| crystal | space group | system | functional | remark | result | expt. |
|---|---|---|---|---|---|---|
| ZrSc<sub>2</sub>BaS<sub>4</sub> | C2/m, No. 12 | (001) in-plane biaxial strain of -0.75% | WC | - | density of states within about 0.2 eV of the Fermi energy 0.389 states/eV per atom | - |
| W3Mo2 | C2/m | - | TPSS | - | density of states within about 0.2 eV of the Fermi energy 0.486 states/eV per atom | - |
| NbCrO<sub>4</sub> | I-4m2, No. 119 | (110) in-plane biaxial strain of +1% | GGA-PBEsol | - | density of states within about 0.2 eV of the Fermi energy 0.150 states/eV per atom; spin polarisation in the vicinity of the Fermi level 72.08 %; strain energy 1.365 meV/atom; mean in-plane normal stress in the tension-positive convention 1.970 GPa | - |
| SnO | Pmn21 | - | optB86b-vdW | - | structural energy difference relative to the P4/nmm form 90.14 meV/atom | - |
| CaSO4 | F-43m | -2% uniaxial strain along [111] | GGA-PBE | doubtful | directionally averaged hole effective mass (harmonic mean) 3.883 m_0 | - |
| TiO<sub>2</sub> | P3<sub>2</sub>21, No. 154 | - | GGA-PBE | - | calculated smallest direct gap 3.542 eV | TiO2 (anatase, I41/amd): smallest direct gap 3.5 eV |
| Zn2SeTe | P2 | - | GGA-PBEsol | - | G<sub>VRH</sub> 30.38 GPa; Hill-averaged Young's modulus 78.38 GPa | - |
| SnZrS<sub>4</sub> | - | 2D sheet | AM05 | - | formation energy -0.9 eV per atom | - |
| Cd<sub>3</sub>SeTe<sub>2</sub> | Cm, No. 8 | - | PBE+D3 | - | configurational energy relative to the ordered Cm structure containing 39% unlike pairs -1.251 meV/atom | - |
| V<sub>2</sub>MgF<sub>10</sub> | C2/m, No. 12 | - | r²SCAN | - | highest spin magnetic moment among all atomic sites 0.960 μB | - |
| AlTi | P-6m2, No. 187 | (0001) in-plane biaxial strain of +3% | MEAM (force field) | - | strain energy 15.33 meV/atom; mean in-plane normal stress in the tension-positive convention 4.899 GPa | - |
| Na<sub>3</sub>OCl | Pm-3m, No. 221 | (111) in-plane biaxial strain of -1% | GGA-PBEsol | - | directionally averaged hole effective mass (harmonic mean) 1.633 m_0; strain energy 0.877 meV/atom; mean in-plane normal stress in the tension-positive convention -0.701 GPa | - |
| Zr<sub>2</sub>PbBaO<sub>6</sub> | P4/mmm, No. 123 | - | WC | - | formation energy -3.1 eV per atom | - |
| Pt<sub>3</sub>SSe<sub>3</sub>Te<sub>2</sub> | P3m1, No. 156 | - | PBE+D3(BJ) | doubtful | density of states within about 0.2 eV of the Fermi energy 0.303 states/eV per atom | - |
| TiPbBa<sub>2</sub>O<sub>6</sub> | P4mm, No. 99 | - | PBE+U | - | atomic volume 15 Å³/atom | - |
| trigonal Al2GaInO6 | No. 164 | +0.8% biaxial strain in the (0001) plane | GGA-PBE | - | a-axis length 3.218 Å; unit cell dimension c 11.89 Å; crystallographic density D<sub>x</sub> 5.207 g/cc; average nearest-neighbor distance ⟨d<sub>NN</sub>⟩ 1.938 Å; shortest Ga–neighbor distance in the first coordination shell 2.094 Å; longest Ga–neighbour distance in the first coordination sphere 2.094 Å | - |